First-principles data

Task: estimate the scalar-relativistic ωB97M-V result for an isolated Li⁰–Ta⁰ atom pair (spin-polarized (unrestricted), lowest state found) (remark: unlike r2SCAN's).
Answer: 2M_S at R = 0.4 Å 0.00 and 2M_S at R = 1.6 Å 0.00